Crystal, Case, Theory, Remark, Result
an O vacancy with 2 N in place of 2 O beside it near the interface of amorphous HfO2 on amorphous In3GaZn2O8, 0.5 Å into the amorphous In3GaZn2O8 from interface 1, HISS, one site in one model; a metastable level in HSE06; the glass itself may hold the carrier; the defect moves or rebonds away from this site; a nearby site is lower; a lower state of another sort isn't counted; includes a wider rearrangement of the stack; the same calculation in HSE06 missed its lab check, thermodynamic charge-state transition energy (+4/+3) measured from the valence band top of amorphous In₃GaZn₂O₈ 2.93 eV
interstitial H atom in the vicinity of the a-Al₂O₃/a-In₃GaZn₂O₈ interface, "0.5 Å into the amorphous In3GaZn2O8 from interface 1, bonded to 1 O at charge +1, bonded to 1 In + 1 Zn at charge -1", r2SCAN, one site in one model; a metastable level in HSE06; the glass itself may hold the carrier; the same calculation in HSE06 missed its lab check, thermodynamic charge-state transition energy (0/-1) measured from the valence band top of amorphous In₃GaZn₂O₈ 0.63 eV